* Ta₃C₂ (space group P3̄m1), (101̄1) face: r2SCAN meta-GGA work function 3.83 eV
* Ti₃Hf₃C₂N₃ (space group Cm): r2SCAN meta-GGA atomic volume 11.9 Å3/atom
* Ag2CdGeTeSe3 (space group Cm), (001) surface: r2SCAN+rVV10 surface energy 0.35 J m-2
* Lu2Mg7 (space group R3m): r2SCAN meta-GGA density ρ 3.93 g/cm3, signed distance to the hull of all other phases (positive above) 37 meV/atom, DOS at EF 0.61 per eV per atom
* AlSc₅Lu₆O₁₈ (space group Cm): r2SCAN0 density ρ 7.03 g/cm3, signed distance to the hull of all other phases (positive above) 51 meV/atom
* Al₄CO₄ (space group Cmc2₁): HSE06 hybrid DFT computed band-gap energy 5.18 eV
* cubic Rb₂Te: r2SCAN+rVV10 density ρ 3.24 g/cm3, signed distance to the hull of all other phases (positive above) 7 meV/atom, energy of cohesion 2.57 eV atom⁻¹; vs expt.: Rb2Te (phase not stated): density = 3.62 g/cm³ (pycnometric)
* Ga₄Ge₉P₁₀Te₃ (space group Pm3̄): HSE06 hybrid DFT computed band-gap energy 0.39 eV